Simulation summary

At the r²SCAN + T-matrix and Boltzmann transport level, Hf on Al's site in wurtzite AlN (space group P63mc) (charge +1, no free-carrier scattering, 1e20 defects/cm³, averaged over directions) (remark: this method missed its lab check on dopants that give free carriers) shows a lattice thermal conductivity κL at 300 K in the mass-only approximation for defect scattering of 123 W/mK.
According to PBEsol (partly with r²SCAN force constants) + T-matrix and Boltzmann transport, a Mo-for-Al substitution (Mo_Al) in α-aluminum oxide (defects of charge +3 at 1×10²⁰ cm⁻³, no scattering by free electrons or holes, mean over crystal directions) (remark: the same calculation in r2SCAN missed its lab check on dopants that give free carriers; the defect's scattering is probably a little low; may not be converged in the phonon mesh) has a kL (T = 300 K, boundary scattering length 20 nm) of 9.54 W/mK, a kL (T = 300 K, boundary scattering length 100 nm) of 14.1 W/mK and a kL (T = 300 K, boundary scattering length 1000 nm) of 20.1 W/mK.
According to r²SCAN + T-matrix and Boltzmann transport, a Cu interstitial defect (Cu_i) in zinc-blende gallium phosphide (space group F-43m) (q = +1, defect density 1×10²⁰ cm⁻³, without phonon-carrier scattering) (remark: this method missed its lab check on dopants that give free carriers; the defect's scattering is probably a little low; may not be converged in the phonon mesh) has a kL (T = 300 K, boundary scattering length 20 nm) of 6.07 W/mK, a kL (T = 300 K, boundary scattering length 100 nm) of 12.3 W/mK and a kL (T = 300 K, boundary scattering length 1000 nm) of 21.0 W/mK.
At the HSE06 (partly with r²SCAN force constants) + T-matrix and Boltzmann transport level, a La-for-Ga substitution (La_Ga) in indium gallium zinc oxide (ZnInGaO4) (space group R3m) (direction-averaged, ordered cell, neutral charge state, n_def = 1×10^20 cm^-3) (remark: the same calculation in r2SCAN missed its lab check; the real, disordered material conducts heat much less well) shows a kL (T = 300 K, boundary scattering length 20 nm) of 4.92 W/mK, a kL (T = 300 K, boundary scattering length 100 nm) of 7.97 W/mK and a kL (T = 300 K, boundary scattering length 1000 nm) of 13.0 W/mK.
At the HSE06 (partly with r²SCAN force constants) + T-matrix and Boltzmann transport level, substitutional As (As_C) in carbon (C) (space group Fd-3m) (q = +1, defect density 1×10²⁰ cm⁻³, without phonon-carrier scattering) (remark: the same calculation in r2SCAN missed its lab check on dopants that give free carriers; from a small supercell, whose images affect the defect strongly) shows a lattice thermal conductivity κL at 300 K in the mass-only approximation for defect scattering of 655 W/mK and a lattice thermal conductivity at 300 K with defect scattering from force-constant changes only of 1460 W/mK.
At the HSE06 (partly with r²SCAN force constants) + T-matrix and Boltzmann transport level, a vanadium-for-C substitution in 4H-silicon carbide (4H polytype, quasi-cubic C site, neutral charge state with 3 unpaired electrons, V relaxed off-site into an interstitial–vacancy-like pair, directionally averaged) (remark: the same calculation in r2SCAN missed its lab check; leaves out scattering by the defect's spin or reorientation; rough, as it's largely extrapolated to long waves; from a small supercell, whose images affect the defect strongly) shows a lattice thermal conductivity at 300 K for a defect concentration of 1 × 10²¹ cm⁻³ of 74.3 W/mK.
At the PBEsol (partly with r²SCAN force constants) + T-matrix and Boltzmann transport level, an Al-for-Ga substitution (Al_Ga) in corundum-type gallium(III) oxide (defect charge q = 0, n_def = 1 × 10^20 cm^-3, orientation-averaged) (remark: the same calculation in r2SCAN missed its lab check) shows a lattice thermal conductivity κL at 300 K in the mass-only approximation for defect scattering of 14.9 W/mK and a lattice thermal conductivity at 300 K with defect scattering from force-constant changes only of 15.2 W/mK.
At the PBEsol (partly with r²SCAN force constants) + T-matrix and Boltzmann transport level, substitutional C (C_Si) in diamond cubic silicon (neutral charge state) (remark: the same calculation in r2SCAN missed its lab check) shows a lattice thermal conductivity (LTC) with 1 × 10^17 defects/cm^3 at T = 300 K of 131 W/mK, a κph (T = 300 K, n_def = 1 × 10¹⁸ cm⁻³) of 131 W/mK, a lattice heat conductivity for 1 × 10¹⁹ defects per cubic centimeter at 300 K of 126 W/mK, a phononic thermal conductivity at 300 K with 1 × 10²⁰ defects per cubic centimeter of 99.5 W/mK and a lattice thermal conductivity at 300 K for a defect concentration of 1 × 10²¹ cm⁻³ of 57.0 W/mK.
At the r²SCAN + T-matrix and Boltzmann transport level, an O interstitial defect (O_i) in cubic indium phosphide (space group F-43m) (with 1 × 10²⁰ cm⁻³ of charge-neutral defects) (remark: this method missed its lab check; rough, as an atom is too loosely held to be harmonic) shows a kL (T = 300 K, boundary scattering length 20 nm) of 3.92 W/mK, a kL (T = 300 K, boundary scattering length 100 nm) of 8.56 W/mK and a kL (T = 300 K, boundary scattering length 1000 nm) of 15.7 W/mK.
According to r²SCAN + T-matrix and Boltzmann transport, a vacancy on Zr's site in baddeleyite (zirconium dioxide) (defect charge -4, excluding free-carrier scattering, n_def = 1×10²⁰ cm⁻³, cell with a < b < c) (remark: this method missed its lab check on dopants that give free carriers; the defect's scattering is probably a little low; the change in the bonds probably reaches beyond the atoms calculated; the host's anharmonic force constants fit less well than usual; a lower structure may have been missed; this charge state may not be the stable one) has a lattice thermal conductivity along the a axis at 300 K of 6.99 W/mK, a lattice thermal conductivity along the b axis at 300 K of 8.09 W/mK and a κph (⊥ ab, T = 300 K) of 6.29 W/mK.
According to r²SCAN + T-matrix and Boltzmann transport, a Co-for-In substitution (Co_In) in bixbyite indium(III) oxide (space group Ia-3) (1 × 10²⁰ cm⁻³ neutral defects on S6 indium sites) (remark: this method missed its lab check) has a kL (T = 300 K, boundary scattering length 20 nm) of 3.62 W/mK, a kL (T = 300 K, boundary scattering length 100 nm) of 6.05 W/mK and a kL (T = 300 K, boundary scattering length 1000 nm) of 10.2 W/mK.
According to PBEsol (partly with r²SCAN force constants) + T-matrix and Boltzmann transport, Fe on Ga's site in wurtzite GaN (space group P63mc) (charge +1, 4 unpaired electrons, no free-carrier scattering, 1e20 defects/cm³, averaged over directions) (remark: the same calculation in r2SCAN missed its lab check on dopants that give free carriers; leaves out scattering by the defect's spin or reorientation; from a small supercell, whose images affect the defect strongly; sensitive to a small gap between the defect's levels) has a lattice thermal conductivity κL at 300 K in the mass-only approximation for defect scattering of 208 W/mK.
According to HSE06 (partly with r²SCAN force constants) + T-matrix and Boltzmann transport, P on B's site in BN (space group F-43m) (charge +2, no free-carrier scattering) (remark: the same calculation in r2SCAN missed its lab check on dopants that give free carriers; the defect's scattering is probably a little low) has a lattice thermal conductivity (LTC) with 1 × 10^17 defects/cm^3 at T = 300 K of 904 W/mK, a κph (T = 300 K, n_def = 1 × 10¹⁸ cm⁻³) of 894 W/mK, a lattice heat conductivity for 1 × 10¹⁹ defects per cubic centimeter at 300 K of 818 W/mK, a phononic thermal conductivity at 300 K with 1 × 10²⁰ defects per cubic centimeter of 544 W/mK and a lattice thermal conductivity at 300 K for a defect concentration of 1 × 10²¹ cm⁻³ of 246 W/mK.
At the PBEsol (partly with r²SCAN force constants) + T-matrix and Boltzmann transport level, a Sb-for-B substitution (Sb_B) in zinc-blende boron phosphide (with 1 × 10²⁰ cm⁻³ of charge-neutral defects) (remark: the same calculation in r2SCAN missed its lab check; rough, as its electronic state depends on the k-points) shows a kL (T = 300 K, boundary scattering length 20 nm) of 25.5 W/mK, a kL (T = 300 K, boundary scattering length 100 nm) of 55.0 W/mK and a kL (T = 300 K, boundary scattering length 1000 nm) of 87.4 W/mK.
At the r²SCAN + T-matrix and Boltzmann transport level, an In-for-Si substitution (In_Si) in β-silicon nitride (q = -1, defect density 1×10²⁰ cm⁻³, without phonon-carrier scattering) (remark: this method missed its lab check on dopants that give free carriers; the defect's scattering is probably a little low; may not be converged in the phonon mesh; this method makes the pure crystal's conductivity far too high) shows an in-plane (⊥ c) lattice thermal conductivity at 300 K of 49.8 W/mK and a κph(300 K) along c of 89.4 W/mK.
At the PBEsol (partly with r²SCAN force constants) + T-matrix and Boltzmann transport level, Al on Hf's site in monoclinic HfO2 (space group P21/c) (charge +1, no free-carrier scattering, 1e20 defects/cm³, axes a < b < c) (remark: the same calculation in r2SCAN missed its lab check on dopants that give free carriers; the defect's scattering is probably a little low; the host's anharmonic force constants fit less well than usual; rough, as a distortion around the defect is nearly unstable) shows a lattice thermal conductivity along the a axis at 300 K of 9.08 W/mK, a lattice thermal conductivity along the b axis at 300 K of 10.3 W/mK and a κph (⊥ ab, T = 300 K) of 8.11 W/mK.
At the PBEsol (partly with r²SCAN force constants) + T-matrix and Boltzmann transport level, a Mo-for-Zn substitution (Mo_Zn) in wurtzite zinc oxide (space group P6_3mc) (+4 charge state, excluding phonon scattering by free carriers, isotropic average) (remark: the same calculation in r2SCAN missed its lab check on dopants that give free carriers; the defect's scattering is probably a little low; the change in the bonds probably reaches beyond the atoms calculated; rough, as a distortion around the defect is nearly unstable) shows a lattice thermal conductivity (LTC) with 1 × 10^17 defects/cm^3 at T = 300 K of 46.1 W/mK, a κph (T = 300 K, n_def = 1 × 10¹⁸ cm⁻³) of 43.8 W/mK, a lattice heat conductivity for 1 × 10¹⁹ defects per cubic centimeter at 300 K of 34.1 W/mK, a phononic thermal conductivity at 300 K with 1 × 10²⁰ defects per cubic centimeter of 17.0 W/mK and a lattice thermal conductivity at 300 K for a defect concentration of 1 × 10²¹ cm⁻³ of 5.64 W/mK.
According to r²SCAN + T-matrix and Boltzmann transport, an O-for-Sb substitution (O_Sb) in zinc-blende aluminum antimonide (off-centre O configuration with q = -1, phonon–electron scattering omitted) (remark: this method missed its lab check on dopants that give free carriers; the defect's scattering is probably a little low) has a lattice thermal conductivity (LTC) with 1 × 10^17 defects/cm^3 at T = 300 K of 62.1 W/mK, a κph (T = 300 K, n_def = 1 × 10¹⁸ cm⁻³) of 56.7 W/mK, a lattice heat conductivity for 1 × 10¹⁹ defects per cubic centimeter at 300 K of 34.7 W/mK and a phononic thermal conductivity at 300 K with 1 × 10²⁰ defects per cubic centimeter of 11.2 W/mK.
At the PBEsol (partly with r²SCAN force constants) + T-matrix and Boltzmann transport level, Si on As's site in zinc-blende AlAs (space group F-43m) (charge -1, no free-carrier scattering, 1e20 defects/cm³) (remark: the same calculation in r2SCAN missed its lab check on dopants that give free carriers; the defect's scattering is probably a little low) shows a lattice thermal conductivity at 300 K with defect scattering from force-constant changes only of 61.0 W/mK.
According to HSE06 (partly with r²SCAN force constants) + T-matrix and Boltzmann transport, a Nb-for-Ga substitution (Nb_Ga) in zinc-blende gallium arsenide (space group F-43m) (neutral defect with 2 unpaired electrons, concentration 1 × 10²⁰ cm⁻³) (remark: the same calculation in r2SCAN missed its lab check; leaves out scattering by the defect's spin or reorientation; from a small supercell, whose images affect the defect strongly) has a kL (T = 300 K, boundary scattering length 20 nm) of 6.33 W/mK, a kL (T = 300 K, boundary scattering length 100 nm) of 13.0 W/mK and a kL (T = 300 K, boundary scattering length 1000 nm) of 23.1 W/mK.
At the PBEsol (partly with r²SCAN force constants) + T-matrix and Boltzmann transport level, a B-for-Si substitution (B_Si) in zinc-blende GeSi (modeled as ordered, charge state q = -1, no phonon scattering by electrons or holes) (remark: the same calculation in r2SCAN missed its lab check on dopants that give free carriers; the real, disordered material conducts heat much less well) shows a lattice thermal conductivity (LTC) with 1 × 10^17 defects/cm^3 at T = 300 K of 109 W/mK, a κph (T = 300 K, n_def = 1 × 10¹⁸ cm⁻³) of 108 W/mK, a lattice heat conductivity for 1 × 10¹⁹ defects per cubic centimeter at 300 K of 105 W/mK, a phononic thermal conductivity at 300 K with 1 × 10²⁰ defects per cubic centimeter of 86.5 W/mK and a lattice thermal conductivity at 300 K for a defect concentration of 1 × 10²¹ cm⁻³ of 49.3 W/mK.
According to PBEsol (partly with r²SCAN force constants) + T-matrix and Boltzmann transport, a F-for-As substitution (F_As) in c-boron arsenide (charge-neutral defect, F displaced from the lattice site after relaxation) (remark: the same calculation in r2SCAN missed its lab check; rough, as it's largely extrapolated to long waves; from a small supercell, whose images affect the defect strongly) has a lattice thermal conductivity at 300 K for a defect concentration of 1 × 10²¹ cm⁻³ of 32.5 W/mK.
According to r²SCAN + T-matrix and Boltzmann transport, Bi on Mg's site in MgO (space group Fm-3m) (charge +1, no free-carrier scattering) (remark: this method missed its lab check on dopants that give free carriers; the defect's scattering is probably a little low) has a lattice thermal conductivity (LTC) with 1 × 10^17 defects/cm^3 at T = 300 K of 53.7 W/mK, a κph (T = 300 K, n_def = 1 × 10¹⁸ cm⁻³) of 53.1 W/mK, a lattice heat conductivity for 1 × 10¹⁹ defects per cubic centimeter at 300 K of 49.0 W/mK, a phononic thermal conductivity at 300 K with 1 × 10²⁰ defects per cubic centimeter of 32.7 W/mK and a lattice thermal conductivity at 300 K for a defect concentration of 1 × 10²¹ cm⁻³ of 11.3 W/mK.
At the HSE06 (partly with r²SCAN force constants) + T-matrix and Boltzmann transport level, Te on Ge's site in diamond-cubic Ge (space group Fd-3m) (charge +2, no free-carrier scattering, 1e20 defects/cm³) (remark: the same calculation in r2SCAN missed its lab check on dopants that give free carriers; from a small supercell, whose images affect the defect strongly) shows a kL (T = 300 K, boundary scattering length 20 nm) of 7.35 W/mK, a kL (T = 300 K, boundary scattering length 100 nm) of 14.8 W/mK and a kL (T = 300 K, boundary scattering length 1000 nm) of 26.1 W/mK.
According to r²SCAN + T-matrix and Boltzmann transport, a Cu interstitial defect (Cu_i) in cubic aluminum phosphide (q = +1, defect density 1×10²⁰ cm⁻³, without phonon-carrier scattering) (remark: this method missed its lab check on dopants that give free carriers; the defect's scattering is probably a little low) has a kL (T = 300 K, boundary scattering length 20 nm) of 11.2 W/mK, a kL (T = 300 K, boundary scattering length 100 nm) of 22.0 W/mK and a kL (T = 300 K, boundary scattering length 1000 nm) of 34.1 W/mK.
At the r²SCAN + T-matrix and Boltzmann transport level, interstitial H in wurtzite BeO (space group P63mc) (charge -1, no free-carrier scattering, averaged over directions) (remark: this method missed its lab check on dopants that give free carriers; the defect's scattering is probably a little low) shows a lattice thermal conductivity (LTC) with 1 × 10^17 defects/cm^3 at T = 300 K of 353 W/mK, a κph (T = 300 K, n_def = 1 × 10¹⁸ cm⁻³) of 349 W/mK, a lattice heat conductivity for 1 × 10¹⁹ defects per cubic centimeter at 300 K of 316 W/mK, a phononic thermal conductivity at 300 K with 1 × 10²⁰ defects per cubic centimeter of 191 W/mK and a lattice thermal conductivity at 300 K for a defect concentration of 1 × 10²¹ cm⁻³ of 76.2 W/mK.